Calculated properties

## langasite-type Sr3Fe3NbSi2O14, Fe–Nb antisite pair, charge: 0
r²SCAN+U results
energy to exchange two nearby atoms: 0.58 eV

## tetragonal Sr3Ru2O7, Ru–Sr antisite pair, charge: 0
r²SCAN results
energy to exchange two nearby atoms: 5.25 eV

## Tl2Te2O5 in P21/c, Te and Tl on each other's sites, charge: 0
r²SCAN+rVV10 results
energy to exchange two nearby atoms: 1.05 eV

## CuGa2O(SeO3)3 in Pmna, Cu–Ga antisite pair, charge: 0
r²SCAN results
energy to exchange two nearby atoms: -0.24 eV

## GdTa7O19 in P-6c2, Gd–Ta antisite pair, charge: 0
r²SCAN results
energy to exchange two nearby atoms: 2.44 eV

## La2Cu(SeO3)4 in P21/c, Cu–La antisite pair, charge: 0
r²SCAN results
energy to exchange two nearby atoms: 3.17 eV

## Sr2GeSe4 in Ama2, Ge and Sr on each other's sites, charge: 0
r²SCAN+rVV10 results
energy to exchange two nearby atoms: 2.72 eV

## Ba3YIr2O9 in P63/mmc, Ir and Y on each other's sites, charge: 0
r²SCAN results
energy to exchange two nearby atoms: 2.76 eV

## HfGe2 in Cmcm, Ge–Hf antisite pair, charge: 0
r²SCAN results
energy to exchange two nearby atoms: 3.18 eV

## EuMoO4F in P21/c, Eu–Mo antisite pair, charge: 0
r²SCAN results
energy to exchange two nearby atoms: 4.87 eV

## V5Se4 in C2/m, Se–V antisite pair, charge: 0
r²SCAN results
energy to exchange two nearby atoms: 4.75 eV

## Mn2HfS4 in P4122, Hf–Mn antisite pair, charge: 0
r²SCAN results
energy to exchange two nearby atoms: 0.31 eV

## Na4B2O5 in C2/c, B–Na antisite pair, charge: 0
r²SCAN results
remark: ends as another defect, in which an exchanged atom lies far from the site that it was given
energy to exchange two nearby atoms: 3.22 eV

## YCu4In in F-43m, Cu and In on each other's sites, charge: 0
r²SCAN results
energy to exchange two nearby atoms: 1.13 eV

## Cu2HgIn2S5 in Cm, Cu–Hg antisite pair, charge: 0
r²SCAN results
energy to exchange two nearby atoms: 0.07 eV

## Ca4MgAu in F-43m, Ca–Mg antisite pair, charge: 0
r²SCAN results
energy to exchange two nearby atoms: 0.48 eV

## Zn4TeSe3 in R3m, Te–Zn antisite pair, charge: 0
r²SCAN+rVV10 results
energy to exchange two nearby atoms: 4.47 eV

## Zn8Se7S in F-43m, S–Se antisite pair, charge: 0
r²SCAN results
energy to exchange two nearby atoms: -0.06 eV

## FeCo2B in Pnma, Co–Fe antisite pair, charge: 0
r²SCAN results
energy to exchange two nearby atoms: 0.19 eV

## Sc4MgGa5 in P4/mmm, Mg–Sc antisite pair, charge: 0
r²SCAN results
energy to exchange two nearby atoms: -0.74 eV

## W2SeS3 in Pm, S–Se antisite pair, charge: 0
r²SCAN+rVV10 results
energy to exchange two nearby atoms: -0.03 eV

## Ti2ZnN MAX phase, Ti–Zn antisite pair, charge: 0
r²SCAN results
energy to exchange two nearby atoms: 2.94 eV

## cubic perovskite BaNbO3, Ba–Nb antisite pair, charge: 0
r²SCAN results
remark: ends as another defect, in which an exchanged atom lies far from the site that it was given
energy to exchange two nearby atoms: 8.05 eV

## Sr2AuN in Cmcm, Au–Sr antisite pair, charge: 0
r²SCAN results
energy to exchange two nearby atoms: 2.50 eV